| formula | space group | method | result | measured |
|---|---|---|---|---|
| monoclinic PbBi₂S₄ | C2/m | HSE | calculated lowest direct bandgap 1.80 eV | - |
| tetragonal Ba₂CuHgO₄ | P4/mmm | r²SCAN | calculated lowest direct bandgap 1.26 eV | - |
| monoclinic CsSnVSe₄ | P2₁ | HSE | calculated lowest direct bandgap 1.92 eV | - |
| monoclinic Cs₂Ta₃I₆Cl₃ | C2/m | HSE | calculated lowest direct bandgap 1.74 eV; calculated electronic band gap Eg with SOC included 1.63 eV | - |
| rhombohedral Li₃TeS₃Br | R3m | HSE | calculated lowest direct bandgap 3.10 eV | - |
| stibnite (Sb2S3) | Pnma | r²SCAN+rVV10 | calculated lowest direct bandgap 1.33 eV | smallest direct gap = 1.72 eV (single crystal, optical absorption) |
| BaCd(CO3)2 | P63/m | r²SCAN | calculated lowest direct bandgap 4.25 eV | - |
| AgOCN | P21/m | r²SCAN | calculated lowest direct bandgap 3.52 eV | - |
| monoclinic NaTl₂LuF₆ | C2/m | HSE | calculated lowest direct bandgap 5.54 eV | - |
| monoclinic ordered Cs₀.₅Na₀.₅PS₃ | C2 | HSE | calculated lowest direct bandgap 3.74 eV | - |
| tetragonal CuCo₂InTe₄ | I4̄2m | HSE | calculated lowest direct bandgap 2.09 eV | - |
| orthorhombic CsRb₂Au₂Br | Cmcm | r²SCAN+rVV10 | calculated lowest direct bandgap 1.55 eV | - |
| monoclinic Li₃Ga₃Te₂O₁₂ | P2 | r²SCAN | calculated lowest direct bandgap 3.29 eV | - |
| tetragonal RaSrTe₄ | I422 | HSE | calculated lowest direct bandgap 1.90 eV | - |
| monoclinic NaLaLu₂O₅ | Cm | HSE | calculated lowest direct bandgap 5.56 eV | - |
| SbCl3 | I-43m | HSE | calculated lowest direct bandgap 4.35 eV | - |